DFT results

With r2SCAN + SOC, we obtain for LiAuSe [Fddd, orthorhombic] a SOC-induced valence-band spin splitting of 0.00 meV, a linear spin-splitting coefficient for holes of 0.00 eV Å, a spin-orbit-induced spin splitting in the conduction band of 0.00 meV and a conduction-band spin-splitting coefficient α of 0.00 eV Å.

With DFT (r2SCAN), we obtain for Y5HfRh6 [Immm] a bulk modulus B of 125 GPa.